First-principles data

compound & case & functional & remark & reaction energy with each species adsorbed separately [eV] \\
\hline
the reaction H2O2* → OOH* + H* on Rh(111) precovered with 1.9 (MeCp) per nm² & 1.57 nm² cell & optB88-vdW//rev-vdW-DF2 & not checked against measurements; an adsorbed state may be short-lived & -0.33 \\